Compound, Case, Theory, Remark, O–C bond length [Å], d(O–Hf_surf) [Å], Height above the topmost non-hydrogen atom of the adsorbate-free surface [Å]
"HfO2(001) (monoclinic, aminated, 3.8 bridging NH2 + 3.8 bridging OH per nm²)", "O atom (in C6O6W; bonded to C, and to Hf of the surface) of reacted W(CO)6 (turned into C6H2NO6W (with NH2 from the slab, on Hf)), adsorbate coverage of 0.95 per nm²", r2SCAN+rVV10, "the surface is metastable, as it has a lower form; other products may be lower", 1.17, 2.57, 1.0